crystal & symmetry & theory & volume [Å³/atom] \\
\hline
Sn$_{2}$Ge$_{2}$SeTe$_{3}$ & Cm & DFT (r2SCAN) & 29.4 \\